Compound; Space group; Method; Result
Y3ThFe6Rh2Ge8; Cm, no. 8; r2SCAN; "largest local moment 2.75 μB; saturation magnetisation μ_0M_s 0.00 T; absolute spin polarisation at the Fermi level 0.00 %; energy of the lowest non-ferromagnetic order relative to the ferromagnetic state -9 meV per magnetic atom"
LiAlHO; Cm, no. 8; r2SCAN+rVV10; formation enthalpy -1.6 eV/atom
zinc vanadium oxide (Zn2V4O9); P-1, no. 2; r2SCAN+U; formation enthalpy -2.3 eV/atom
calcium zirconium sulfide (Ca2ZrS4); Pbam, no. 55; HSE06; calculated E_g^dir 2.12 eV